We ran r2SCAN+rVV10 on the reaction [C6H5N]H* + Hf(NMe2)4 → [C6H5N]Hf(NMe2)3* + HNMe2 (Hf(NMe2)4 = tetrakis(dimethylamido)hafnium) at a full inhibitor layer of aniline (bound by aniline → C6H6N* + H*; 1.7 per nm²) on HfO2 (amorphous, bare surface) (1.19 nm² of surface per supercell) (remark: one patch of a glass that a learned potential made) and found that its Bader charge of the reacting H atom at the transition state is 0.46 e and its Bader charge of the reacting Hf atom at the transition state is 2.46 e. When the reaction O-H* + Mo(PhEt)2 → O-Mo(PhEt)(PhEt·H)* (Mo(PhEt)2 = bis(ethylbenzene)molybdenum) on amorphous MoO3 with 4.1 OH per nm² (a model of molybdenum's native oxide) (1.46 nm² cell) is calculated with r2SCAN+rVV10 (remark: one patch of a glass that a learned potential made; other bonds change too), the Bader charge of the reacting H atom at the transition state is 0.37 e, the Bader charge of the reacting Mo atom at the transition state is 1.61 e and the Bader charge of the reacting C atom at the transition state is -0.26 e.